DFT results

* Sr substituting for Hf paired with an O vacancy at the 180° domain wall on (100) in polar orthorhombic (Pca2₁) HfO2, with the tetragonal pattern reversed and the polar layers in register, charge 0, defect at (0, 0, 0) and (0.25, -0.25, 0.25) of the non-polar parent's cell, 3-fold O site, one defect per 51 Å² of wall, wall moving with oxygen crossing the cation plane: LDA on r²SCAN+rVV10 geometries (remark: not checked against measurements; the wall slides freely from some places; the top may be too high, as the path runs back on itself) highest overall energy barrier for domain-wall motion past the defect in the easier direction 1.326 eV, Ea for domain-wall motion past the defect (overall, hard direction) 1.351 eV
* Al in place of Hf at the 180° domain wall on (010) in polar orthorhombic (Pca21) Hf0.5Zr0.5O2, with the tetragonal pattern kept and the polar layers in register, cations ordered in planes that alternate along c, charge -1, defect at (0, 0, 0) of the non-polar parent's cell, one defect per 53 Å² of wall, wall moving with oxygen staying in its cation tetrahedron: r²SCAN on r²SCAN+rVV10 geometries (remark: not checked against measurements; the wall slides freely from some places; uncorrected for its images' field, which can attract the wall) highest overall energy barrier for domain-wall motion past the defect in the easier direction 0.515 eV, Ea for domain-wall motion past the defect (overall, hard direction) 0.515 eV
* Y in place of Hf paired with a vacancy of O at the 180° domain wall on (100) in polar orthorhombic (Pca21) Hf0.5Zr0.5O2, with the tetragonal pattern kept and the polar layers in register, cations ordered in planes that alternate along c, charge +1, defect at (0, 0, 0) and (0.25, -0.25, -0.25) of the non-polar parent's cell, 3-fold O site, one defect per 51 Å² of wall, wall moving with oxygen staying in its cation tetrahedron: r²SCAN on r²SCAN+rVV10 geometries (remark: not checked against measurements; the wall slides freely from some places; the fixed cell favours places midway through a step; depends on the cell's width; uncorrected for its images' field, which can attract the wall) highest overall energy barrier for domain-wall motion past the defect in the easier direction 0.856 eV, Ea for domain-wall motion past the defect (overall, hard direction) 1.081 eV
* Y-on-Hf substitutional defect at a head-to-tail 90° domain wall parallel to (011) in polar o-phase (Pca21) HfO2, b↔c twin (a,c,b), q = -1, defect at (0.5, 0.5, 0) of nonpolar parent cell, DW area 74 Å²/defect, O stays in its cation tetrahedron on DW motion: LDA on r²SCAN+rVV10 geometries (remark: not checked against measurements; the periodic cell distorts the wall's potential step; the wall slides freely from some places; uncorrected for its images' field, which can attract the wall) highest overall energy barrier for domain-wall motion past the defect in the easier direction 0.193 eV, Ea for domain-wall motion past the defect (overall, hard direction) 0.215 eV
* Y_Al–O_N pair at the 180° (10-10) domain wall in wurtzite AlN, zigzag IDB*, defect charge +1 e, positions (0.333, 0.667, 0) and (-0.333, 0.333, 0) in fractions of the non-polar parent unit cell, 1 defect/93 Å² of domain wall, wall constrained to stay flat while moving: HSE06 on r²SCAN+rVV10 geometries (remark: not checked against measurements; uncorrected for its images' field, which can attract the wall) highest overall energy barrier for domain-wall motion past the defect in the easier direction 3.279 eV, Ea for domain-wall motion past the defect (overall, hard direction) 3.351 eV
* vacancy of O at the head-to-tail 90° domain wall on (011) in polar orthorhombic (Pca21) HfO2, a twin that exchanges b and c, by the operation (a,c,b), charge 0, defect at (0.25, 0.75, 0.75) of the non-polar parent's cell, 3-fold O site, one defect per 74 Å² of wall, wall moving with oxygen staying in its cation tetrahedron: r²SCAN on r²SCAN+rVV10 geometries (remark: not checked against measurements; the wall slides freely from some places) highest overall energy barrier for domain-wall motion past the defect in the easier direction 0.324 eV, Ea for domain-wall motion past the defect (overall, hard direction) 0.325 eV
* F substituting for O at the 180° domain wall on (100) in ferroelectric orthorhombic (Pca2_1) HfO2, with the tetragonal pattern reversed and the polar layers in register, charge +1, defect at (0.25, 0.75, 0.25) of the non-polar parent's cell, 3-fold O site, one defect per 51 Å² of wall, wall moving with oxygen crossing the cation plane: HSE06 on r²SCAN+rVV10 geometries (remark: not checked against measurements; the wall slides freely from some places; uncorrected for its images' field, which can attract the wall) highest overall energy barrier for domain-wall motion past the defect in the easier direction 0.435 eV, Ea for domain-wall motion past the defect (overall, hard direction) 0.439 eV
* Si substituting for Hf at the 180° domain wall on (010) in ferroelectric orthorhombic (Pca2_1) HfO2, with the tetragonal pattern kept and the polar layers in register, at -1% biaxial strain across the polar axis, charge 0, defect at (0, 0, 0) of the non-polar parent's cell, one defect per 53 Å² of wall, wall moving with oxygen staying in its cation tetrahedron: HSE06 on r²SCAN+rVV10 geometries (remark: not checked against measurements; the wall slides freely from some places) highest overall energy barrier for domain-wall motion past the defect in the easier direction 1.011 eV, Ea for domain-wall motion past the defect (overall, hard direction) 1.011 eV
* pair of B and Sc atoms, each substituting for Ga, at the 180° domain wall on the (10-10) plane of wurtzite GaN, zigzag IDB*, defect charge 0 e, positions (0.333, 0.667, 0) and (-0.333, 0.333, -0.5) in fractions of the non-polar parent unit cell, 1 defect/99 Å² of domain wall, wall constrained to stay flat while moving: r²SCAN on r²SCAN+rVV10 geometries (remark: not checked against measurements) highest overall energy barrier for domain-wall motion past the defect in the easier direction 3.620 eV, Ea for domain-wall motion past the defect (overall, hard direction) 3.697 eV, ΔE‡ for motion of the undefected domain wall, same area of wall 3.418 eV
* La substituting for Hf at the 180° domain wall on (110) in ferroelectric orthorhombic (Pca2_1) Hf0.5Zr0.5O2, with the tetragonal pattern reversed and the polar layers in register, cations ordered in planes that alternate along c, charge -1, defect at (0, 0, 0) of the non-polar parent's cell, one defect per 74 Å² of wall, wall moving with oxygen crossing the cation plane: r²SCAN on r²SCAN+rVV10 geometries (remark: not checked against measurements; the wall slides freely from some places; depends on the cell's width; uncorrected for its images' field, which can attract the wall) highest overall energy barrier for domain-wall motion past the defect in the easier direction 0.424 eV, Ea for domain-wall motion past the defect (overall, hard direction) 0.493 eV
* N in place of O at the head-to-tail 90° domain wall on (011) in polar orthorhombic (Pca21) HfO2, a twin that exchanges b and c, by the operation (a,c,b), charge -1, defect at (0.25, 0.75, 0.75) of the non-polar parent's cell, 3-fold O site, one defect per 74 Å² of wall, wall moving with oxygen staying in its cation tetrahedron: HSE06 on r²SCAN+rVV10 geometries (remark: not checked against measurements; the periodic cell distorts the wall's potential step; the wall slides freely from some places; uncorrected for its images' field, which can attract the wall) highest overall energy barrier for domain-wall motion past the defect in the easier direction 0.205 eV, Ea for domain-wall motion past the defect (overall, hard direction) 0.241 eV
* Sc in place of Al paired with O in place of N at the 180° domain wall on (21-30) in wurtzite AlN, an IDB* with a kink every 2½ cells, whose step moves those kinks, charge +1, defect at (0.333, 0.667, 0) and (-0.333, 0.333, 0) of the non-polar parent's cell, one defect per 82 Å² of wall: LDA on r²SCAN+rVV10 geometries (remark: not checked against measurements; uncorrected for its images' field, which can attract the wall) highest overall energy barrier for domain-wall motion past the defect in the easier direction 1.227 eV, Ea for domain-wall motion past the defect (overall, hard direction) 1.227 eV
* Al substituting for Hf paired with an O vacancy at the 180° domain wall on (010) in polar orthorhombic (Pca2₁) HfO2, no sign change of the tetragonal X2⁻ mode, polar layers in register, net charge +1, defect at fractional positions (0, 0, 0) and (-0.25, -0.25, -0.25) of the nonpolar parent, O site with CN = 3, wall area 53 Å² per defect, wall migration by the shift-inside path (O stays in its cation tetrahedron): r²SCAN on r²SCAN+rVV10 geometries (remark: not checked against measurements; the defect partly reverses its neighbours; the wall slides freely from some places; only estimated from the clean wall's barrier; uncorrected for its images' field, which can attract the wall) highest overall energy barrier for domain-wall motion past the defect in the easier direction 1.168 eV, Ea for domain-wall motion past the defect (overall, hard direction) 1.817 eV
* Y substituting for Zr paired with an O vacancy at the 180° domain wall on (010) in polar orthorhombic (Pca2₁) ZrO2, no sign change of the tetragonal X2⁻ mode, polar layers in register, net charge +1, defect at fractional positions (0, 0, 0) and (0.25, -0.25, 0.25) of the nonpolar parent, O site with CN = 3, wall area 54 Å² per defect, wall migration by the shift-inside path (O stays in its cation tetrahedron): r²SCAN on r²SCAN+rVV10 geometries (remark: not checked against measurements; the defect's form is only metastable; the wall slides freely from some places; uncorrected for its images' field, which can attract the wall) highest overall energy barrier for domain-wall motion past the defect in the easier direction 0.471 eV, Ea for domain-wall motion past the defect (overall, hard direction) 0.497 eV
* V_O at the 180° domain wall parallel to (010) in the polar orthorhombic Pca2₁ phase of Hf0.5Zr0.5O2, X2^- mode keeps its sign across the DW, polar layers unshifted, [001] layered cation ordering, q = +2, O_4c site at (0.25, 0.25, 0.25) in the nonpolar reference cell, 1 defect/53 Å² of DW, DW motion by O shifts inside the cation tetrahedra: r²SCAN on r²SCAN+rVV10 geometries (remark: not checked against measurements; the wall slides freely from some places; uncorrected for its images' field, which can attract the wall) highest overall energy barrier for domain-wall motion past the defect in the easier direction 0.851 eV, Ea for domain-wall motion past the defect (overall, hard direction) 0.925 eV
* Si substituting for Hf at the 180° domain wall on (010) in ferroelectric orthorhombic (Pca2_1) Hf0.5Zr0.5O2, with the tetragonal pattern kept and the polar layers in register, cations ordered in planes that alternate along c, at +1% biaxial strain across the polar axis, charge 0, defect at (0, 0, 0) of the non-polar parent's cell, one defect per 53 Å² of wall, wall moving with oxygen staying in its cation tetrahedron: r²SCAN on r²SCAN+rVV10 geometries (remark: not checked against measurements; the defect partly reverses its neighbours; the wall slides freely from some places) highest overall energy barrier for domain-wall motion past the defect in the easier direction 0.941 eV, Ea for domain-wall motion past the defect (overall, hard direction) 0.941 eV
* La in place of Hf paired with a vacancy of O at the 180° domain wall on (100) in polar orthorhombic (Pca21) HfO2, with the tetragonal pattern kept and the polar layers in register, charge +1, defect at (0, 0, 0) and (0.25, -0.25, -0.25) of the non-polar parent's cell, 3-fold O site, one defect per 51 Å² of wall, wall moving with oxygen staying in its cation tetrahedron: r²SCAN on r²SCAN+rVV10 geometries (remark: not checked against measurements; the wall slides freely from some places; the fixed cell favours places midway through a step; depends on the cell's width; uncorrected for its images' field, which can attract the wall) highest overall energy barrier for domain-wall motion past the defect in the easier direction 0.440 eV, Ea for domain-wall motion past the defect (overall, hard direction) 1.312 eV
* La substituting for Zr paired with an O vacancy at the 180° domain wall on (100) in polar orthorhombic (Pca2₁) ZrO2, with the tetragonal pattern reversed and the polar layers in register, charge +1, defect at (0, 0, 0) and (0.25, -0.25, -0.25) of the non-polar parent's cell, 3-fold O site, one defect per 51 Å² of wall, wall moving with oxygen crossing the cation plane: r²SCAN+rVV10 (remark: not checked against measurements; the wall slides freely from some places; uncorrected for its images' field, which can attract the wall) highest overall energy barrier for domain-wall motion past the defect in the easier direction 0.964 eV, Ea for domain-wall motion past the defect (overall, hard direction) 1.225 eV
* two paired substitutional Mg on Zn sites at the 180° domain boundary on the (21-30) plane in wurtzite ZnO, IDB* inversion domain boundary, kinks every 2½ unit cells, wall step by motion of these kinks, defect charge 0, positions (0.333, 0.667, 0) and (-0.333, 0.333, -0.5) in units of the nonpolar parent's lattice vectors, 1 defect per 89 Å² of wall: LDA on r²SCAN+rVV10 geometries (remark: not checked against measurements) highest overall energy barrier for domain-wall motion past the defect in the easier direction 0.551 eV, Ea for domain-wall motion past the defect (overall, hard direction) 0.552 eV, ΔE‡ for motion of the undefected domain wall, same area of wall 0.524 eV
* Si_Al–C_N pair at the 180° (21-30) domain wall in wurtzite AlN, IDB* inversion domain boundary, kinks every 2½ unit cells, wall step by motion of these kinks, defect charge 0, positions (0.333, 0.667, 0) and (-0.333, 0.333, 0) in units of the nonpolar parent's lattice vectors, 1 defect per 82 Å² of wall: r²SCAN+rVV10 (remark: not checked against measurements) highest overall energy barrier for domain-wall motion past the defect in the easier direction 1.446 eV, Ea for domain-wall motion past the defect (overall, hard direction) 1.515 eV, ΔE‡ for motion of the undefected domain wall, same area of wall 1.025 eV
* a vacancy of O at the 180° domain wall on (100) in polar orthorhombic (Pca21) ZrO2, with the tetragonal pattern reversed and the polar layers in register, charge +2, defect at (0.25, 0.25, 0.25) of the non-polar parent's cell, 4-fold O site, one defect per 51 Å² of wall, wall moving with oxygen crossing the cation plane: r²SCAN on r²SCAN+rVV10 geometries (remark: not checked against measurements; the wall slides freely from some places; uncorrected for its images' field, which can attract the wall) highest overall energy barrier for domain-wall motion past the defect in the easier direction 0.429 eV, Ea for domain-wall motion past the defect (overall, hard direction) 0.430 eV
* paired Sc_Ga and V_N at the 180° DW on (10-10) in wz-GaN, zigzag IDB*, defect charge +1 e, positions (0.333, 0.667, 0) and (-0.333, 0.333, 0) in fractions of the non-polar parent unit cell, 1 defect/99 Å² of domain wall, wall constrained to stay flat while moving: HSE06 on r²SCAN+rVV10 geometries (remark: not checked against measurements; uncorrected for its images' field, which can attract the wall) highest overall energy barrier for domain-wall motion past the defect in the easier direction 3.818 eV, Ea for domain-wall motion past the defect (overall, hard direction) 3.837 eV
* two paired substitutional Sc on Al sites at the 180° domain boundary on the (21-30) plane in wurtzite AlN, IDB* inversion domain boundary, kinks every 2½ unit cells, wall step by motion of these kinks, defect charge 0, positions (0.333, 0.667, 0) and (-0.333, 0.333, 0.5) in units of the nonpolar parent's lattice vectors, 1 defect per 82 Å² of wall: r²SCAN+rVV10 (remark: not checked against measurements) highest overall energy barrier for domain-wall motion past the defect in the easier direction 1.103 eV, Ea for domain-wall motion past the defect (overall, hard direction) 1.103 eV, ΔE‡ for motion of the undefected domain wall, same area of wall 1.025 eV
* Si substituting for Zr at the 180° domain wall on (100) in ferroelectric orthorhombic (Pca2_1) ZrO2, tetragonal mode preserved across the wall, polar layers in registry, charge state 0, defect at (0, 0, 0) in the nonpolar parent cell, one defect per 51 Å² of wall, wall motion with O remaining inside its cation tetrahedron: HSE06 on r²SCAN+rVV10 geometries (remark: not checked against measurements; the defect partly reverses its neighbours; the wall slides freely from some places; the fixed cell favours places midway through a step; depends on the cell's width; a well on the path isn't counted; only estimated from the clean wall's barrier) highest overall energy barrier for domain-wall motion past the defect in the easier direction 0.472 eV, Ea for domain-wall motion past the defect (overall, hard direction) 0.846 eV
* B in place of Al paired with Sc in place of Al at the 180° domain wall on (21-30) in wurtzite AlN, an IDB* with a kink every 2½ cells, whose step moves those kinks, charge 0, defect at (0.333, 0.667, 0) and (-0.333, 0.333, -0.5) of the non-polar parent's cell, one defect per 82 Å² of wall: r²SCAN+rVV10 (remark: not checked against measurements) highest overall energy barrier for domain-wall motion past the defect in the easier direction 1.185 eV, Ea for domain-wall motion past the defect (overall, hard direction) 1.337 eV, ΔE‡ for motion of the undefected domain wall, same area of wall 1.025 eV
* a vacancy of Ga paired with O in place of N at the 180° domain wall on (10-10) in wurtzite GaN, the zigzag inversion boundary IDB*, charge -2, defect at (0.333, 0.667, 0) and (-0.333, 0.333, 0) of the non-polar parent's cell, one defect per 99 Å² of wall, wall moving held flat: r²SCAN+rVV10 (remark: not checked against measurements; uncorrected for its images' field, which can attract the wall) highest overall energy barrier for domain-wall motion past the defect in the easier direction 4.148 eV, Ea for domain-wall motion past the defect (overall, hard direction) 4.230 eV
* substitutional Nb on the Ti site at the (101)-oriented head-to-tail 90° domain wall of tetragonal PbTiO3, defect of charge +1 located at (0.5, 0.5, 0.5) in the paraelectric parent cell, one per 89 Å² of wall area: PBEsol on r²SCAN+rVV10 geometries (remark: not checked against measurements; the periodic cell distorts the wall's potential step; uncorrected for its images' field, which can attract the wall; a lower bound) highest overall energy barrier for domain-wall motion past the defect in the easier direction 0.110 eV, Ea for domain-wall motion past the defect (overall, hard direction) 0.156 eV
* Gd-on-Hf substitutional defect at a head-to-tail 90° domain wall parallel to (011) in polar o-phase (Pca21) HfO2, b↔c twin (a,c,b), q = -1, defect at (0, 0, 0) of nonpolar parent cell, DW area 74 Å²/defect, O stays in its cation tetrahedron on DW motion: PBEsol on r²SCAN+rVV10 geometries (remark: not checked against measurements; the periodic cell distorts the wall's potential step; the wall slides freely from some places; uncorrected for its images' field, which can attract the wall) highest overall energy barrier for domain-wall motion past the defect in the easier direction 0.262 eV, Ea for domain-wall motion past the defect (overall, hard direction) 0.299 eV
* AlN (wurtzite, V_Al + O_N pair at the 180° DW, wall plane (21-30)), IDB* inversion domain boundary, kinks every 2½ unit cells, wall step by motion of these kinks, defect charge -2, positions (0.333, 0.667, 0) and (0.333, 0.667, -0.5) in units of the nonpolar parent's lattice vectors, 1 defect per 82 Å² of wall: PBEsol on r²SCAN+rVV10 geometries (remark: not checked against measurements; the defect partly reverses its neighbours; a well on the path isn't counted; uncorrected for its images' field, which can attract the wall) highest overall energy barrier for domain-wall motion past the defect in the easier direction 1.340 eV, Ea for domain-wall motion past the defect (overall, hard direction) 2.051 eV
* substitutional F on the O site at the (101)-oriented head-to-tail 90° domain wall of tetragonal PbTiO3, defect of charge +1 located at (0.5, 0.5, 0) in the paraelectric parent cell, one per 89 Å² of wall area: PBEsol on r²SCAN+rVV10 geometries (remark: not checked against measurements; the periodic cell distorts the wall's potential step; uncorrected for its images' field, which can attract the wall; a lower bound) highest overall energy barrier for domain-wall motion past the defect in the easier direction 0.235 eV, Ea for domain-wall motion past the defect (overall, hard direction) 0.265 eV
* Bi in place of Pb at the head-to-tail 90° domain wall on (101) in tetragonal PbTiO3, charge +1, defect at (0, 0, 0) of the non-polar parent's cell, one defect per 89 Å² of wall: r²SCAN+rVV10 (remark: not checked against measurements; the periodic cell distorts the wall's potential step; uncorrected for its images' field, which can attract the wall; a lower bound) highest overall energy barrier for domain-wall motion past the defect in the easier direction 0.277 eV, Ea for domain-wall motion past the defect (overall, hard direction) 0.351 eV
* Mg substituting for Hf at the 180° domain wall on (010) in ferroelectric orthorhombic (Pca2_1) Hf0.5Zr0.5O2, tetragonal distortion pattern retained, polar layers in registry, cations ordered in alternating (001) planes, q = -2, defect at fractional coordinates (0, 0, 0) of the nonpolar parent, 53 Å² of wall per defect, wall migration without O atoms leaving their cation tetrahedra: r²SCAN+rVV10 (remark: not checked against measurements; the wall slides freely from some places; uncorrected for its images' field, which can attract the wall) highest overall energy barrier for domain-wall motion past the defect in the easier direction 0.367 eV, Ea for domain-wall motion past the defect (overall, hard direction) 0.369 eV